First-principles data

formula; case; method; remark; result
(0001)-oriented hexagonal La2O3 with a hydroxylated surface carrying 10.0 OH sites per nm²; "surface O atom (bonded to H and 2 La, and to Al of the adsorbate; donating an H bond to O; 0.1 Å above the adsorbate-free surface's top heavy atom) beside the adsorbed product of the step O-H* + AlMe2(OiPr) → O-AlMe(OiPr)* + CH4, coverage 0.83 per nm²"; HSE06 ΔSCF on r2SCAN+rVV10 geometries; "its lab check passed, but had no case like this; one of several forms of this termination; the surface is metastable, as it has a lower form; the product may have lower forms; a little less sure, as it converged slowly"; core-level O 1s binding energy (from the vacuum level of the adsorbate-free surface, calibrated to one measured line) 535.14 eV
fluorinated m-HfO2(001) with 7.6 bridging F/nm²; "surface O atom (bonded to O and 3 Hf; 2.8 Å below the adsorbate-free surface's top heavy atom) beside reacted F2 (split into 2 × F (on Hf)), coverage 0.95 per nm²"; HSE06 ΔSCF on r2SCAN+rVV10 geometries; "its lab check passed, but had no case like this; one of several forms of this termination; the surface is metastable, as it has a lower form; other products may be lower; less sure, as electrons probably drifted into a level that the hole pulls down"; "core-level O 1s binding energy (from the vacuum level of the adsorbate-free surface, calibrated to one measured line) 539.65 eV; core-level O 1s binding-energy shift (relative to the substrate's own line) 3.17 eV"
α-cristobalite SiO2(101) with 4.9 Q³ silanols/nm²; "O atom (in F4HO2W; bonded to O and W) of the adsorbed product of the step O-WF5* + H2O2 → O-WF4(OOH)* + HF (earlier: WF6 binds at O-H and loses F as HF), coverage 0.61 per nm²"; r2SCAN ΔSCF on r2SCAN+rVV10 geometries; "its lab check passed, but had no case like this; the product may have lower forms; less sure, as electrons probably drifted into a level that the hole pulls down"; "core-level O 1s binding energy (from the vacuum level of the adsorbate-free surface, calibrated to one measured line) 539.45 eV; core-level O 1s binding-energy shift (relative to the substrate's own line) 1.48 eV; final-state (screening) part of the O 1s shift (relative to the substrate's own line) -0.94 eV"
TiO2(001) (anatase, hydroxylated, terminal OH at 4.7 nm⁻²); "O atom (bonded to C and Hf, and to Ti of the surface; one of 3 alike) of intact adsorbed Hf(OMe)4, coverage 0.78 per nm²"; r2SCAN ΔSCF on r2SCAN+rVV10 geometries; "its lab check passed, but had no case like this; the real surface's full reconstruction is left out"; "core-level O 1s binding energy (from the vacuum level of the adsorbate-free surface, calibrated to one measured line) 537.22 eV; core-level O 1s binding-energy shift (relative to the substrate's own line) 1.57 eV; initial-state part of the O 1s shift (relative to the substrate's own line) 0.46 eV; final-state (screening) part of the O 1s shift (relative to the substrate's own line) 1.11 eV"
hydroxylated monoclinic ZrO2(-111), with 4.5 bridging OH per nm²; "surface O atom (bonded to 3 Zr, and to Zr of the adsorbate; 0.8 Å below the adsorbate-free surface's top heavy atom) beside intact adsorbed Zr(NEtMe)4, coverage 0.75 per nm²"; HSE06 ΔSCF on r2SCAN+rVV10 geometries; "its lab check passed, but had no case like this; a bond of the surface opens"; "core-level O 1s binding energy (from the vacuum level of the adsorbate-free surface, calibrated to one measured line) 534.58 eV; core-level O 1s binding-energy shift (relative to the substrate's own line) -0.05 eV"
uncovered (111) face of In2O3 in its bixbyite form; "O atom (in HO2; bonded to O, and to 2 In of the surface) of reacted H2O2 (split into HO2 (on In) and H (on O)), coverage 0.56 per nm²"; HSE06 ΔSCF on r2SCAN+rVV10 geometries; "other products may be lower; less sure, as electrons probably drifted into a level that the hole pulls down"; "core-level O 1s binding energy (from the vacuum level of the adsorbate-free surface, calibrated to one measured line) 537.43 eV; core-level O 1s binding-energy shift (relative to the substrate's own line) 2.53 eV"
clean α-Al2O3(0001); "surface O atom (bonded to 3 Al, and to Ti of the adsorbate; 0.1 Å below the adsorbate-free surface's top heavy atom; one of 3 alike) beside intact adsorbed Ti(OMe)4, coverage 0.73 per nm²"; PBEsol ΔSCF on r2SCAN+rVV10 geometries; its lab check passed, but had no case like this; "core-level O 1s binding energy (from the vacuum level of the adsorbate-free surface, calibrated to one measured line) 535.95 eV; core-level O 1s binding-energy shift (relative to the substrate's own line) 0.49 eV"
hydroxylated (0001) slab of wurtzite ZnO (bridging OH: 5.6 nm⁻²); "O atom (in CH3O; bonded to C, and to 3 Zn of the surface) of the adsorbed product of the step OH* + MeOH → OMe* + H2O, coverage 0.92 per nm²"; HSE06 ΔSCF on r2SCAN+rVV10 geometries; "the slab has an unscreened polarization field; the slab's own field lowers the top's lines by roughly 0.2 eV against the substrate's; the product may have lower forms"; "core-level O 1s binding energy (from the vacuum level of the adsorbate-free surface, calibrated to one measured line) 534.30 eV; core-level O 1s binding-energy shift (relative to the substrate's own line) 1.19 eV"
hydroxylated (010) surface of β-Ga2O3 with OH densities of 5.8 nm⁻² (terminal) and 5.8 nm⁻² (bridging); "O atom (in HO2; bonded to O, and to Ga of the surface; accepting an H bond from O) of the adsorbed product of the step OH* + H2O2 → OOH* + H2O, coverage 0.73 per nm²"; PBEsol ΔSCF on r2SCAN+rVV10 geometries; "its lab check passed, but had no case like this; the product may have lower forms; less sure, as electrons probably drifted into a level that the hole pulls down"; "core-level O 1s binding energy (from the vacuum level of the adsorbate-free surface, calibrated to one measured line) 537.39 eV; core-level O 1s binding-energy shift (relative to the substrate's own line) 1.62 eV"
non-crystalline InGaZnO4 carrying 6.9 OH per nm² of surface; "surface O atom (bonded to Ga, and to Al of the adsorbate; accepting an H bond from O; 1.2 Å below the adsorbate-free surface's top heavy atom) beside the adsorbed product of the step O-H* + O-AlEt2* → (O)2AlEt* + C2H6 (earlier: AlEt3 monomer binds at O-H and loses Et as C2H6), coverage 0.86 per nm²"; PBEsol ΔSCF on r2SCAN+rVV10 geometries; "its lab check passed, but had no case like this; one small patch, and a learned potential made the glass; the surface is metastable, as it has a lower form; the product may have lower forms"; "core-level O 1s binding energy (from the vacuum level of the adsorbate-free surface, calibrated to one measured line) 534.51 eV; core-level O 1s binding-energy shift (relative to the substrate's own line) -0.14 eV"
OH-terminated MgO(111) with a bridging OH density of 13.1 nm⁻²; "surface O atom (bonded to H, and to C of the adsorbate; donating an H bond to F; 2.4 Å above the adsorbate-free surface's top heavy atom) beside reacted CF2 (split into CHFO (with OH from the slab, with no bond to the surface) and F (on Mg)), coverage 1.09 per nm²"; HSE06 ΔSCF on r2SCAN+rVV10 geometries; "its lab check passed, but had no case like this; other products may be lower; less sure, as electrons probably drifted into a level that the hole pulls down"; "core-level O 1s binding energy (from the vacuum level of the adsorbate-free surface, calibrated to one measured line) 537.78 eV; core-level O 1s binding-energy shift (relative to the substrate's own line) 5.69 eV"
Cl-terminated Ge(100)-(2×1) (one Cl per dimer atom); "O atom (in O4Ru; bonded to Ru) of reacted RuO4 (inserted into a surface bond), coverage 0.78 per nm²"; r2SCAN ΔSCF on r2SCAN+rVV10 geometries; "its lab check passed, but had no case like this; other products may be lower; less sure, as electrons probably drifted into a level that the hole pulls down"; core-level O 1s binding energy (from the vacuum level of the adsorbate-free surface, calibrated to one measured line) 536.52 eV